Calculated properties

## PbCdSe₂ [Pmc2₁]
GLLB-SC results
CBM effective mass: 0.51 mₑ

## Cu₆InSb [P6̄m2]
GGA-PBEsol results
remark: without LO-TO splitting
highest optical phonon frequency at Γ: 224 cm^-1

## BaZnIn3 [I4mm]
vdW-DF2 results
E_form: -0.4 eV per atom

## ordered In₀.₅Al₀.₅P₀.₁₂₅As₀.₈₇₅ [R3m]
HISS+SOC results
cell volume per atom: 25 Å³ per atom

## Cs4Cu3Ag [Pmm2], +2% biaxial strain in the (001) plane
r²SCAN results
longest center-to-vertex distance in the Cs coordination polyhedron: 3.964 Å
relative change in the (001) interplanar spacing: -2.593 %

## TiGeO₄ [I4̄m2], biaxial ε_∥ = +2.4%, (001) plane
GW (G₀W₀@PBE) results
calculated lowest direct band-gap energy E_dir: 4.376 eV

## ordered Al₀.₅In₀.₅P₀.₂₅As₀.₂₅Sb₀.₅ [Cm], [100] axis strained uniaxially by -0.5%
r²SCAN results
strain-induced change in total energy: 0.217 meV atom⁻¹
uniaxial stress σ (positive in tension): -0.497 GPa

## AuAg₄ [Immm]
EAM (force field) results
lowest optical phonon frequency at Γ (imaginary shown as negative): 51.96 cm^-1

## ordered Ge₀.₂Sn₀.₈Se₀.₂Te₀.₈ [I4mm]
r²SCAN results
cell volume per atom: 31 Å³ per atom

## Na₂LiSb [P6₃/mmc]
HSE results
calculated E_gap: 1.3 eV

## Sn₇Se₅Te₂ [R3̄m]
PET-MAD-S 1.6 (machine-learned potential) results
lowest optical phonon frequency at Γ (imaginary shown as negative): -38.42 cm^-1

## YAlF6 [Fm-3m]
GGA-PBEsol results
cell volume per atom: 16 Å³ per atom

## TaW₂Mo [Immm]
HISS results
lowest optical phonon frequency at Γ (imaginary shown as negative): 161.9 cm^-1

## InAlSb2 [P-4m2], -1.6% biaxial strain in the (001) plane
LAK results
calculated E_gap: 0.8 eV

## PdGa [Pm-3m]
r²SCAN results
average DOS within approximately ±0.2 eV of the Fermi level: 0.329 states/eV per atom
mean Fermi velocity ⟨v_F⟩: 9.207 10⁵ m/s

## Rb₂Na₂HgP₂ [R3̄m]
GGA-PBEsol results
CBM effective mass: 0.28 mₑ

## Li₃Lu₂ScSe₆ [P3̄1m]
GGA-PBEsol results
Debye characteristic temperature from elastic data: 277.5 K

## GdSeF [P4/nmm]
SevenNet-l3i5+D3(BJ) (machine-learned potential) results
bulk modulus B: 101 GPa

## AgAu [Pmma]
r²SCAN results
average DOS within approximately ±0.2 eV of the Fermi level: 0.237 states/eV per atom
mean Fermi velocity ⟨v_F⟩: 12.75 10⁵ m/s
arithmetic mean of the Voigt and Reuss shear moduli: 30.40 GPa
E_VRH: 84.43 GPa
Voigt-Reuss-Hill Poisson ratio ν_VRH: 0.389
longitudinal sound velocity v_l (polycrystalline): 3.394 km/s

## VAg₂ [Cmcm]
PBEsol+DMFT results
remark: not the ground state
max. long-lived d moment (PM state): 2.722 Bohr magnetons
maximum equal-time d-shell moment: 3.102 Bohr magnetons

## MnPb₄ [Im3̄m]
MACE-MPA-0 (machine-learned potential) results
arithmetic mean of the Voigt and Reuss shear moduli: 7.32 GPa
E_VRH: 20.39 GPa
elastic constant C11: 66.71 GPa
elastic constant C12: 14.65 GPa
elastic constant C44: 1.93 GPa
Voigt-Reuss-Hill Poisson ratio ν_VRH: 0.394

## ordered Cd₀.₂₅Mg₀.₇₅Se [Pmm2]
r²SCAN results
remark: without LO-TO splitting
highest optical phonon frequency at Γ: 310 cm^-1

## NiCu [Pmma]
mBEEF results
remark: doubtful: it includes the strain energy of another functional's geometry
E_form: 0.1 eV per atom

## CsSnBr3 [I4/mcm]
HSE results
calculated E_gap: 1.2 eV

## C₃BrN [P2₁/m], at the lattice parameters of C₃ClN
HSE06+D3 results
remark: without LO-TO splitting
highest optical phonon frequency at Γ: 2395 cm^-1

## Cs₃TaS₂Se₂ [Fmm2], biaxial ε_∥ = -2%, (001) plane
HSE results
remark: without LO-TO splitting
highest optical phonon frequency at Γ: 438 cm^-1

## La2RhAu [R3m]
LDA+SOC results
E_form: -0.7 eV per atom

## ordered Al₀.₆Ga₀.₄Sb₀.₄As₀.₆ [Cm], (001) plane strained biaxially by +1%, remaining dimensions unchanged
PET-OMAD-S (machine-learned potential) results
lowest optical phonon frequency at Γ (imaginary shown as negative): 53.25 cm^-1

## BaAlGaB₂O₇ [R3], [112̄0] axis strained uniaxially by +2.4%
HSE results
calculated lowest direct band-gap energy E_dir: 6.108 eV

## NaBaSF [P4/nmm]
PET-MAD-S 1.6 (machine-learned potential) results
bulk modulus B: 42 GPa

## VNbCSn [P-3m1]
PET-MAD-S 1.6 (machine-learned potential) results
E_form: -0.5 eV per atom

## SnHg₃ZnTe₅ [R3m]
SOGGA11 results
CBM effective mass: 0.16 mₑ